First-principles data

tantalum aluminum carbide (Ta₅Al₂C₃) [R3̄m] by PBE -> D(E) averaged from about 0.4 eV below to about 0.4 eV above EF 0.252 states/eV per atom
tantalum niobium nitride (TaNb₂N₃) [P6̄m2], neutral Nb antisite on the Ta site (NbTa), 24-atom simulation cell by optB88-vdW -> D(E) averaged from about 0.4 eV below to about 0.4 eV above EF 0.111 states/eV per atom
ordered WSi₁.₅Ge₀.₅ [Amm2], neutral Si antisite on the W site (SiW) (next to 2 Ge and 8 Si), 36-atom simulation cell by LAK -> D(E) averaged from about 0.4 eV below to about 0.4 eV above EF 0.206 states/eV per atom
Ag-Cu-In compound AgCuIn₄ [I422], neutral Ag antisite on the Cu site (AgCu), 24-atom simulation cell by r2SCAN+SOC -> D(E) averaged from about 0.4 eV below to about 0.4 eV above EF 0.351 states/eV per atom
rutile ruthenia, neutral O interstitial (Oᵢ), 24-atom simulation cell by PBEsol -> D(E) averaged from about 0.4 eV below to about 0.4 eV above EF 0.619 states/eV per atom
VTaC2 [R-3m], W substituting for Ta, 1 in 7 by WC -> D(E) averaged from about 0.4 eV below to about 0.4 eV above EF 0.417 states/eV per atom
In2GaAs2Sb [P3m1] by PBE -> D(E) averaged from about 0.4 eV below to about 0.4 eV above EF 0.089 states/eV per atom
CoNi2S4 [Fddd], Al substituting for Co, 1 in 4 by r²SCAN -> D(E) averaged from about 0.4 eV below to about 0.4 eV above EF 0.527 states/eV per atom